DFT results

Formula  Space group  Case  Method  Remark  Result
Ga_Ir defect 0.8 Å beneath the Si-terminated (011) surface of IrSi  -  indexed with b < a < c, Ga off-site after relaxation  BEEF-vdW on rescaled rev-vdW-DF2 geometries  the same calculation in rev-vdW-DF2 missed its lab check on pure metals  E_form(Ga_Ir) with respect to GaH3(g) − 3/2 H2(g) and solid Ir -0.71 eV
a-InGaZnO (In:Ga:Zn = 1:1:2)  -  Zn atom (neighbours O at 1.81, 1.89 and 1.91 Å; nearest metal In at 2.99 Å; 3.75 Å from the defect) at an O vacancy holding one H (charge 0; as H on metal; the missing O was bonded to 3 In and 1 Zn; nearest metals Zn at 1.9 Å, In at 2.2 Å, In at 2.8 Å, In at 3.4 Å and Zn at 3.8 Å)  HSE06 on r2SCAN geometries  a learned potential made the glass; this form is never the stable one in HSE06  l = 0 component of the spin population in the atom's PAW augmentation sphere -0.004 electrons; p component of the local spin magnetization in the PAW sphere 0.002 electrons; spin-up minus spin-down d occupation in the atom's PAW sphere 0.013 electrons
pristine Si0.5Ge0.5(100) with tilted dimers in a p(2×2) arrangement  -  reaction AsH3 → AsH2* + H*, 1.22 nm² supercell  r2SCAN+rVV10  not checked against measurements; one random arrangement of the alloy  ΔE_r for forming the adsorbed products from the non-interacting reactants -1.79 eV
gas-phase dissociation AlCl(OtBu)⁺ (rearranged) → Al(OtBu) + Cl⁺  -  -  ωB97M-V//ωB97X-D3(BJ)  not checked against measurements  ΔE_diss(0 K) 8.98 eV
gaseous TaCl5(thf)⁺  -  doublet, cation of: pentachloro(tetrahydrofuran)tantalum  ωB97X-D3(BJ)  -  center-to-ligand d_min(Ta–Cl) 2.235 Å; longest Ta–Cl distance from the central atom to a ligand 2.449 Å; distance between Ta and O 2.162 Å; smallest Cl–Ta–Cl bond angle 62 degrees; ∠(Cl–Ta–Cl)_max 155 degrees; minimum Cl-Ta-O angle 83 degrees
an O vacancy in a stack of monoclinic HfO2(010) between TiN(001) electrodes  -  9.9 Å from the electrode's outer plane at interface 1, in the monoclinic HfO2, at a site bonded to 3 Hf, 9.4×10¹³ per cm²  HSE06  one site in one model; not checked against measurements  defect formation energy at the electrode Fermi level, referenced to O2 molecules 6.54 eV; gettering energy of this site's O into the electrode on an inner N site, the N moving towards the interface or into it (negative if exothermic) 6.91 eV; energy to transfer this site's O onto an already vacant N site of the electrode (negative if energetically favourable) 2.53 eV; energy change on moving this site's O atom to the closer interface (negative if energetically favorable) 0.68 eV
the gas-phase dissociative electron attachment e⁻ + PhNHMe → C6H6N (SMILES [NH]c1ccccc1) + CH3⁻  -  parent molecule: N-methylaniline  B2GP-PLYP-D3(BJ)//ωB97X-D3(BJ)  not checked against measurements; spin-contaminated  thermochemical threshold E_th(0 K) 3.24 eV
surface-hydroxylated m-ZrO2(-111) (4.5 OH_br/nm²)  -  surface Zr atom (bonded to 6 O, and to O of the adsorbate; 1.6 Å below the adsorbate-free surface's top heavy atom) beside reacted BuPO3H2 (split into C4H10O3P (on Zr) and H (on O)), adsorbed at a surface density of 0.75 × 10¹⁴ per cm²  r2SCAN ΔSCF on r2SCAN+rVV10 geometries  its lab check passed, but had no case like this; other products may be lower; less sure for a transition metal in a compound  Zr 3d5/2 relative binding energy (substrate line set to zero) -0.23 eV; initial-state contribution to the substrate-referenced zirconium 3d5/2 binding-energy shift -0.33 eV; relaxation contribution to the Zr 3d5/2 chemical shift with respect to the substrate peak 0.10 eV
gas-phase dissociative electron attachment e⁻ + GaMe2(CH2tBu) → GaMe(CH2tBu) + CH3⁻  -  -  B2GP-PLYP-D3(BJ)//ωB97X-D3(BJ)  not checked against measurements  thermochemical threshold E_th(0 K) 3.20 eV
gaseous Mo(MeCp)(CO)2(NO)  -  name: dicarbonyl(methylcyclopentadienyl)(nitrosyl)molybdenum  B2GP-PLYP-D3(BJ)//ωB97X-D3(BJ)  not checked against measurements  vertical electron affinity EA_v -0.24 eV
a free-standing (001) film of 6 cation layers cut from monoclinic (P21/c) HfO2  -  with 1 NH3 taken up on each face per 26 Å² cell  r2SCAN+rVV10  not checked against measurements; sensitive to the arrangement of H  mean bond length of NH2 with 2 nearest-neighbour cations at the face of lower vacuum energy 2.25 Å; mean net charge per NH2 from Bader analysis (bound to 2 cations, lower-vacuum-level face) -0.58 e; ⟨M–O⟩ bond length of 2-coordinated O at the lower-vacuum-level termination 2.01 Å; average Bader charge Q_B of oxygen with 2 neighbouring cations at the face where the vacuum level is lower -1.29 e; ⟨M–O⟩ bond length of 3-coordinated O at the lower-vacuum-level termination 2.10 Å; average Bader charge Q_B of oxygen with 3 neighbouring cations at the face where the vacuum level is lower -1.32 e
tungsten disilicide  I4/mmm  (211) surface, outer planes as cut: W/Si/Si/W at depths of 0.0/0.5/0.9/1.4 Å, axes: 3.2 × 3.2 × 7.9 Å  r2SCAN+rVV10//rev-vdW-DF2  not checked against measurements  E_surf (at mid-range chemical potentials) 3.62 J m-2
cubic dititanium carbide  -  -  rev-vdW-DF2  -  phonon cutoff frequency ν_max, excluding LO–TO splitting 712 1/cm; zero-point vibrational energy (ZPVE) 0.070 eV per atom; S_vib at 298 K per mole of formula units 50.9 J/(mol K)
F-43m InP containing 7.3×10²⁰ cm⁻³ of Ge_P defects (3.7% of P sites)  -  neutral dopants in a periodic supercell, lattice constants fixed at the undoped r2SCAN+rVV10 values, without SOC  TASK on r2SCAN geometries  the same calculation in HSE06 missed its lab check  shift of the absorption onset to higher energy on adding as many holes to the rigid bands of the undoped host 0.368 eV; rigid-band m*_opt of the dopant-free host at matched hole concentration 0.500 m_0; unscreened plasmon energy of the undoped host at matched hole density in the rigid-band approximation (RBA) 1.42 eV
Si(110)/SiO2 system  -  Si dangling bond (backed by three Si, a centre of the Pb family) with added F near the interface, at a depth of 0.8 Å in the Si from interface 2  r2SCAN  one site in one model; the site was built around H, so may be tight; a lower structure may be missing; not checked against measurements  binding energy E_b referenced to an isolated F atom, positive for a bound state, with the defect charge unchanged at 0 5.52 eV; energy required to remove F as a free atom with E_F at the top of the Si valence band 5.52 eV; binding energy relative to an isolated F atom with the Fermi level at Si midgap (positive = bound) 5.52 eV; energy required to remove F as a free atom with E_F at the bottom of the Si conduction band 5.52 eV
Si(111), with one H on each top Si atom  -  etch step (*Si)3Si• + Cl2(g) → (*Si)3SiCl + Cl(g) (the dangling bond taking Cl from Cl2), 1.15 nm² cell  r2SCAN+rVV10  other bonds change too; without the halogen atom's spin-orbit coupling  ZPE correction to the reaction energy (separated reactants → separated products) 0.01 eV